Task: estimate the DFT (r2SCAN) result for H occupying an interstitial site at the coincidence boundary between Al$_3$Sc(111) and N-terminated TiN(111) (area per solute 0.87 nm², supercell with 1:4 surface cells, rotation angle 0°, in-plane strains in TiN of -3.4% and -3.4%) (remark: not checked against measurements; an idealized interface, with no sites tried inside the TiN; the conductor would break within itself first).
Answer: free-surface segregation energy (interstitial, bulk Al$_3$Sc reference, solute on the Al$_3$Sc fracture face, negative = binding) -1.25 eV

Q: What does DFT (r2SCAN) give for interstitial fluorine at the commensurate Ti(0001)/Al$_3$Sc(111) interface (1 solute per 0.87 nm², 1:4 surface unit cell match, twist angle 0°, Ti strain -1.6% and -1.6%) (remark: not checked against measurements; an idealized interface, with no sites tried inside the Ti; the conductor would break within itself first)?
A: The free-surface segregation energy from an interstitial site in bulk Al3Sc (negative if bound) (solute on the Ti fracture surface) is -3.59 eV.

Q: What does DFT (r2SCAN) give for interstitial H at the coincidence interface of Al3Sc(111) with Si-terminated 3C-SiC(111) (area per solute 1.16 nm², supercell with 4:13 surface cells, rotation angle 13.9°, in-plane strains in SiC of 4.1% and 4.1%) (remark: not checked against measurements; an idealized interface, with no sites tried inside the SiC; the conductor would break within itself first)?
A: The free-surface segregation energy (interstitial, bulk Al$_3$Sc reference, solute on the Al$_3$Sc fracture face, negative = binding) is -1.23 eV.